First-principles data

ordered CaCl1.5Br0.5 in P-6m2, No. 187; PBEsol+D3(BJ) (remark: doubtful); m_e*: 1.29 m_e
alpha-ZrNI in Pmmn, No. 59; vdW-DF2; m_e*: 0.48 m_e
CaZnO2 in I4_1/amd, No. 141; GGA-PBEsol; m_e*: 0.34 m_e
AlB3N4 in C2/m, +1% biaxial strain in the (001) plane; rVV10; m_e*: 0.73 m_e